At the HSEsol level, rhombohedral PtCo2Ni2Al5 (R3m) shows a N(E) within ~0.2 eV of E_F of 0.150 states/eV per atom. At the optB86b-vdW level, tetragonal Ta5Mn4Ni (P4/mmm) ((001)-plane biaxial strain: +3%, cell clamped out of plane) shows a N(E) within ~0.2 eV of E_F of 0.652 states/eV per atom. According to AM05, rhombohedral TiCuB (R3m) has a N(E) within ~0.2 eV of E_F of 0.552 states/eV per atom. According to r2SCAN, tetragonal TaW5Mo4 (P4/mmm) (ε_biax = -1.5% in the (001) plane) (remark: doubtful) has a N(E) within ~0.2 eV of E_F of 0.484 states/eV per atom. According to r2SCAN, IrCuAl2 (Cmme) (at 1.5 GPa) has a N(E) within ~0.2 eV of E_F of 0.074 states/eV per atom. At the AM05 level, orthorhombic La2Fe2CoPtB4 (C222) (+1.5% uniaxial strain parallel to [001]) shows a N(E) within ~0.2 eV of E_F of 0.488 states/eV per atom. At the LAK level, Zr2PdSi2 (Immm) (+3% uniaxial strain along [010]) shows a N(E) within ~0.2 eV of E_F of 0.532 states/eV per atom. According to r2SCAN, rhombohedral CoAg (R-3m) ((0001)-plane biaxial strain: +1.6%, cell clamped out of plane) has a N(E) within ~0.2 eV of E_F of 0.555 states/eV per atom, an average band velocity magnitude at E_F of 5.194 10⁵ m/s, a spin polarisation of the electronic states near the Fermi level of -54.19 %, a largest atomic spin magnetic moment of 2.074 Bohr magnetons, an orbital magnetic moment of the most magnetic element of 0.110 Bohr magnetons and a strain-induced change in total energy of 8.527 meV/atom.